[DFT-PBEsol] H-terminated Si(100)-(2×1) (one H per dimer atom), band of the antisymmetric C-H stretch of CH2 bonded to C and N (one mode per cell) at the reacting site after the step Si-H* + Hf(NEtMe)4 → Si-Hf(NEtMe)3* + HNEtMe, 1.2 nm² surface cell (remark: not checked against measurements; the product may have lower forms): infrared intensity per cell for polarization perpendicular to the surface = 4.2 km/mol